1. borophosphosilicate glass with three B and two P to 14 Si (modelled as Si28B6P4O75), reaction B-O + H2O → B-OH + H-O of one molecule with one B-O bond, at one 1.36 Å bond picked for a low product, with the attacked B bonded to 3 O, and the leaving O to 1 B and 1 Si at an angle of 149° to the bond: r2SCAN+rVV10 (remark: the glass is a bond-switching model) calculated band gap at Γ of the host cell before the molecule is added 5.78 eV, calculated Γ-point band gap of the supercell in the pre-reaction complex 5.48 eV, calculated Γ-point band gap of the cell at the transition state 5.73 eV, calculated zone-centre energy gap of the cell at the product geometry 5.75 eV
2. organosilicate glass (SiCOH) with CH3/Si = 1 (Si22C22O33H66 model), reaction Si-O + H2 → Si-H + H-O of one molecule with one Si-O bond, one site selected for low final-state energy, d(Si–O) = 1.63 Å, ∠Si–O–Si = 135°, attacked Si with 3 O and 1 C neighbors, leaving O with 2 Si: PBE0-D3(BJ) on r2SCAN+rVV10 geometries (remark: the glass is a bond-switching model) calculated band gap at Γ of the host cell before the molecule is added 7.66 eV, calculated Γ-point band gap of the supercell in the pre-reaction complex 7.68 eV, calculated Γ-point band gap of the cell at the transition state 6.75 eV, calculated zone-centre energy gap of the cell at the product geometry 7.67 eV
3. amorphous SiOCN with 11 at.% H (Si40O40N18C10H14 model), reaction Si-C + H2 → Si-H + H-C of one molecule with one Si-C bond, at one 1.99 Å bond picked for a low transition state, with the attacked Si bonded to 2 O, 1 N and 1 C, and the leaving C to 4 Si at angles of 101°, 109° and 119° to the bond: PBE0-D3(BJ) on r2SCAN+rVV10 geometries (remark: the glass is a bond-switching model) calculated band gap at Γ of the host cell before the molecule is added 6.46 eV, calculated Γ-point band gap of the supercell in the pre-reaction complex 6.49 eV, calculated Γ-point band gap of the cell at the transition state 5.73 eV, calculated zone-centre energy gap of the cell at the product geometry 6.57 eV
4. porous organosilicate glass (SiCOH) with a CH3:Si ratio of 2:3 (Si27C18O45H54 model), reaction Si-CH3 + HCl → Si-Cl + CH4 of one molecule with one Si-CH3 bond, at one 1.84 Å bond picked for a low transition state, with the attacked Si bonded to O at 1.62, O at 1.62, O at 1.63 and C at 1.84 Å, and the leaving C to 3 H and 1 Si at angles of 111°, 111° and 112° to the bond: PBE0-D3(BJ) on r2SCAN+rVV10 geometries (remark: the glass is a bond-switching model) calculated band gap at Γ of the host cell before the molecule is added 7.77 eV, calculated Γ-point band gap of the supercell in the pre-reaction complex 7.80 eV, calculated Γ-point band gap of the cell at the transition state 6.68 eV, calculated zone-centre energy gap of the cell at the product geometry 7.78 eV
5. amorphous-phase In2O3, reaction In-O + H2O → In-OH + H-O of one molecule with one In-O bond, attack on the In of one InO5 unit, at a 2.07 Å bond selected for a low-lying TS and product, leaving O shared by 3 In at 90° and 143° to that bond: PBE0-D3(BJ) on r2SCAN+rVV10 geometries (remark: a learned potential made the glass) calculated band gap at Γ of the host cell before the molecule is added 2.79 eV, calculated Γ-point band gap of the supercell in the pre-reaction complex 2.79 eV
6. amorphous-phase CaMgSi2O6, reaction Mg-O + H2O → Mg-OH + H-O of one molecule with one Mg-O bond, at one 1.97 Å bond picked as typical, with the attacked Mg bonded to 6 O, and the leaving O to 1 Si, 1 Mg and 1 Ca at angles of 101° and 129° to the bond: PBE0-D3(BJ) on r2SCAN+rVV10 geometries (remark: a learned potential made the glass) calculated band gap at Γ of the host cell before the molecule is added 6.39 eV, calculated Γ-point band gap of the supercell in the pre-reaction complex 6.45 eV
7. hydrogenated amorphous silicon carbide (SiC:H) with 42% H (modelled as Si40C44H60), reaction Si-Si + H2 → Si-H + H-Si of one molecule with one Si-Si bond, at one 2.4 Å bond picked as typical, with the attacked Si bonded to 3 C and 1 Si, and the leaving Si to 1 H, 1 C and 2 Si at angles of 106°, 107° and 115° to the bond: PBE0-D3(BJ) on r2SCAN+rVV10 geometries (remark: the glass is a bond-switching model; the highest of 2 saddles; a higher saddle may lie on the way) calculated Γ-point band gap of the cell at the transition state 3.81 eV
8. amorphous-phase Al2O3, reaction Al-O + H2O → Al-OH + H-O of one molecule with one Al-O bond, bond selected as typical, Al–O distance 1.79 Å, first shell of 4 O for the attacked Al and 3 Al for the leaving O, Al–O–Al angles involving the bond 125°, 134°: PBE0-D3(BJ) on r2SCAN+rVV10 geometries (remark: a learned potential made the glass; the attacked bond doesn't fully break) calculated Γ-point band gap of the cell at the transition state 6.14 eV, calculated zone-centre energy gap of the cell at the product geometry 6.19 eV
9. amorphous SiN:H containing 20 at.% hydrogen (modeled as Si44N62H26), reaction Si-N + HBr → Si-Br + H-N of one molecule with one Si-N bond, at one 1.79 Å bond picked for a low product and as typical, with the attacked Si bonded to 1 H and 3 N, and the leaving N to 1 H and 2 Si at angles of 109° and 136° to the bond: PBE0-D3(BJ) on r2SCAN+rVV10 geometries (remark: the glass is a bond-switching model) calculated band gap at Γ of the host cell before the molecule is added 6.19 eV
10. amorphous-phase MgSiO3, reaction Mg-O + HF → Mg-F + H-O of one molecule with one Mg-O bond, at one 2.02 Å bond picked for a low product, with the attacked Mg bonded to 5 O, and the leaving O to 1 Si and 2 Mg at angles of 91° and 137° to the bond: PBE0-D3(BJ) on r2SCAN+rVV10 geometries (remark: a learned potential made the glass) calculated band gap at Γ of the host cell before the molecule is added 5.90 eV, calculated Γ-point band gap of the supercell in the pre-reaction complex 5.74 eV, calculated zone-centre energy gap of the cell at the product geometry 6.46 eV
11. amorphous-phase As2Se3, reaction As-Se + H2O → As-OH + H-Se of one molecule with one As-Se bond, at one 2.4 Å bond picked as typical, with the attacked As bonded to 3 Se, and the leaving Se to 1 Se and 1 As at an angle of 97° to the bond: PBE0-D3(BJ) on r2SCAN+rVV10 geometries (remark: a learned potential made the glass) calculated band gap at Γ of the host cell before the molecule is added 2.72 eV, calculated Γ-point band gap of the supercell in the pre-reaction complex 2.69 eV, calculated Γ-point band gap of the cell at the transition state 2.57 eV, calculated zone-centre energy gap of the cell at the product geometry 2.71 eV
12. silicon-rich hydrogenated amorphous silicon nitride (SiN:H) with 13% H (modelled as Si52N56H16), reaction Si-Si + HF → Si-F + H-Si of one molecule with one Si-Si bond, at one 2.44 Å bond picked for a low product, with the attacked Si bonded to 3 N and 1 Si, and the leaving Si to 3 N and 1 Si at angles of 90°, 114° and 119° to the bond: PBE0-D3(BJ) on r2SCAN+rVV10 geometries (remark: the glass is a bond-switching model; the highest of 2 saddles; a higher saddle may lie on the way) calculated Γ-point band gap of the cell at the transition state 3.97 eV
13. amorphous-phase Ta2O5, reaction Ta-O + H2O → Ta-OH + H-O of one molecule with one Ta-O bond, for one 1.85 Å Ta–O bond chosen for its low-energy transition state, attacked Ta coordinated by 5 O, leaving O by 2 Ta, Ta–O–Ta angle 134°: r2SCAN+rVV10 (remark: a learned potential made the glass; the attacked bond doesn't fully break) calculated zone-centre energy gap of the cell at the product geometry 3.66 eV
14. amorphous silicon oxycarbide with 9% C and no H (modelled as Si42C10O64), reaction Si-C + H2 → Si-H + H-C of one molecule with one Si-C bond, at one 2.05 Å bond picked for a low transition state, with the attacked Si bonded to 2 O and 2 C, and the leaving C to 4 Si at angles of 100°, 101° and 113° to the bond: PBE0-D3(BJ) on r2SCAN+rVV10 geometries (remark: the glass is a bond-switching model) calculated band gap at Γ of the host cell before the molecule is added 6.71 eV, calculated Γ-point band gap of the supercell in the pre-reaction complex 6.73 eV, calculated Γ-point band gap of the cell at the transition state 5.46 eV, calculated zone-centre energy gap of the cell at the product geometry 6.68 eV
15. amorphous-phase ZrO2, reaction Zr-O + HCl → Zr-Cl + H-O of one molecule with one Zr-O bond, bond selected as typical, Zr–O distance 2.18 Å, first shell of 7 O for the attacked Zr and 3 Zr for the leaving O, Zr–O–Zr angles involving the bond 102°, 103°: r2SCAN+rVV10 (remark: a learned potential made the glass; the molecule splits at another bond first; the attacked bond doesn't fully break) calculated zone-centre energy gap of the cell at the product geometry 4.06 eV
16. amorphous-phase Hf2Si2O5N2, reaction Si-O + H2O → Si-OH + H-O of one molecule with one Si-O bond, for one 1.59 Å bond taken as typical, with O (linking 1 Si and 1 Hf at 129°) displaced from the attacked Si (4-fold coordinated by O): PBE0-D3(BJ) on r2SCAN+rVV10 geometries (remark: a learned potential made the glass) calculated band gap at Γ of the host cell before the molecule is added 5.32 eV, calculated Γ-point band gap of the supercell in the pre-reaction complex 5.43 eV